Computed values

We ran ωB97M-V/SMD//B3LYP-D4 with no outer waters on aqueous-phase [ZrCl3(OH)(H2O)2] (S = 0 state in a distorted octahedral environment) and found that its WBI_min(Zr–Cl) is 0.73, its highest Wiberg bond index (WBI) between Zr and Cl is 0.83, its Wiberg index W_Zr–OH is 1.13, its smallest Zr–O(water) Wiberg bond index (WBI) is 0.30 and its largest Wiberg index between zirconium and any aqua ligand is 0.31.